Simulation summary

Calculations on beta-Ga₂Se₃ (Cc, #9) (under biaxial strain of +4.5% in the (010) plane, other dimensions fixed) with DFT (PBEsol) (remark: doubtful) yield a static dielectric constant of 12.5. Calculations on ZrTi₃N₂ (Imma, #74) with DFT (PBEsol) yield a bulk modulus of 206 GPa. Calculations on SrPdAs (P6₃/mmc, #194) (lattice fixed to that of SrPdP) with DFT (PBEsol) yield a lowest optical phonon at the zone centre (negative if imaginary) of 58.47 cm⁻¹. Calculations on MgHg₃S₂Te₂ (R3m, #160) with HISS yield a theoretical smallest direct gap of 0.233 eV. With DFT-LDA, we obtain for CaMgIn₂I₆ (Pm, #6) (remark: doubtful) an electron effective mass of 0.54 m_e. Calculations on ZnSc2Zr (P4/mmm) with DFT (PBEsol) yield a volume of 20.3 Å³/atom. Calculations on ScHfMo4 (F-43m) (at 10 GPa) with HSE06 hybrid DFT yield a lowest optical phonon at the zone centre (negative if imaginary) of 154.5 cm⁻¹. With MS-PBEl, we obtain for SrBi₂Sc₂O₇ (R32, #155) a formation energy of -2.27 eV/atom. With PET-MAD-S 1.6 (machine-learned potential), we obtain for RaAuSF (P4/nmm, #129) a volume of 23.1 Å³/atom. Calculations on LiPS (P2₁/m, #11) with optB88-vdW yield a lowest optical phonon at the zone centre (negative if imaginary) of 76.81 cm⁻¹. Calculations on InAlBi2 (Pmmn) with HISS yield a theoretical band gap of 0.00 eV. With HSE06 hybrid DFT, we obtain for AuGaTe₂ (I4̄2d, #122) (+1.2% strain applied along the [110] axis) a theoretical smallest direct gap of 0.270 eV, an energy relative to the unstrained cell of 0.768 meV/atom and a uniaxial stress, positive in tension of 0.671 GPa. With r²SCAN+D3(BJ)-ATM, we obtain for Hg₆S₂Te₃Se (P1, #1) a volume of 30.7 Å³/atom. Calculations on TiCoPtAl (F222) with PBEsol+DMFT yield a theoretical band gap of 0.00 eV. Calculations on Pb3GeSn2 (P3m1) with PET-OMAD-S (machine-learned potential) yield a formation energy of 0.19 eV/atom. With DFT (PBEsol), we obtain for Mg₅ZnO₆ (P6̄m2, #187) (pressure: 4 GPa) a theoretical smallest direct gap of 2.919 eV. With r2SCAN meta-GGA, we obtain for LaS2 (C2/m) a lowest optical phonon at the zone centre (negative if imaginary) of 70.60 cm⁻¹. With r²SCAN+D3(BJ), we obtain for CH₂ClF (P2₁, #4) (pressure: 2 GPa) a theoretical band gap of 6.65 eV. With r2SCAN meta-GGA, we obtain for Y₃Ru₂In (P4/mmm, #123) a density of states within about 0.2 eV of the Fermi level of 0.505 states/eV per atom. Calculations on TiCuGaAl (Pmmm, #47) (lattice fixed to that of HfCuGaAl) with HSE12s (remark: without LO-TO splitting) yield a highest zone-center phonon of 300 cm-1. Calculations on half-Heusler LiAlSn (F4̄3m, #216) with MS2 yield a formation energy of -0.22 eV/atom. With DFT-LDA, we obtain for TiNi₄Pt (F4̄3m, #216) a density of states within about 0.2 eV of the Fermi level of 1.040 states/eV per atom. Calculations on ZrSc₇As₄ (I4̄2m, #121) with DFT (PBEsol) yield a lowest optical phonon at the zone centre (negative if imaginary) of 112.4 cm⁻¹. Calculations on RhCuAl (P3̄m1, #164) with SevenNet-0 (machine-learned potential) yield a formation energy of -0.63 eV/atom. With N12-SX, we obtain for SnPtS2TeSe (C2/m) (+2.4% uniaxial strain along [010]) a theoretical smallest direct gap of 1.056 eV. Calculations on Au2LiZn4 (R-3m) with DFT (PBEsol) yield a formation energy of -0.27 eV/atom. Calculations on CsRbCu₂BrCl₃ (Cm, #8) with PBEsol+U yield a theoretical smallest direct gap of 2.710 eV. Calculations on 3R-TaS₂ (R3m, #160) (+1% equibiaxial strain in (0001)) with rVV10 yield a theoretical band gap of 0.00 eV. Calculations on Rh₂CuZn₃ (Cmmm, #65) with revTPSS yield a density of states within about 0.2 eV of the Fermi level of 0.183 states/eV per atom. With HSE06 hybrid DFT, we obtain for Ag2GeS3 (Cc) (+1% biaxial strain in the (010) plane) a longest distance from Ge to its first shell of neighbours of 2.346 Å and a strain normal to the (010) plane of -0.765 %. With HSE06 hybrid DFT, we obtain for Na₂Pt₂P₂S₇O (Cm, #8) (remark: doubtful: it includes the strain energy of another functional's geometry) a formation energy of -0.80 eV/atom. With DFT (PBEsol), we obtain for Sr3La3P3TeSe2 (Cm) (remark: doubtful) a static dielectric constant of 20.2.